r2SCAN ΔSCF on r2SCAN+rVV10 geometries gives a surface Co atom (bonded to 9 Co, and to 2 F of the adsorbate; 0.1 Å above the adsorbate-free surface's top heavy atom) beside reacted F2 (split into 2 × F (on Co)) on Co(0001) (clean surface) (coverage 1.19 per nm²) (remark: its lab check passed, but had no case like this; its calibration, in a metal, may not carry over; other products may be lower; about the mean of a spin-split line) a Co 2p3/2 core-level binding energy (CLBE, Fermi-level reference, aligned to one measured peak) of 778.36 eV. r2SCAN ΔSCF on r2SCAN+rVV10 geometries gives a surface Co atom (bonded to 7 Si, and to Si of the adsorbate; 0.5 Å below the adsorbate-free surface's top heavy atom; one of 2 alike) beside reacted trisilylamine (split into H7NSi3 (on Co and Si), H (on Co) and H (on Co and Si)) on clean CoSi2(111) surface with Si–Co–Si trilayer termination (coverage 0.91 per nm²) (remark: its lab check passed, but had no case like this; its calibration, in a metal, may not carry over; other products may be lower) a Co 2p3/2 core-level binding energy (CLBE, Fermi-level reference, aligned to one measured peak) of 778.87 eV.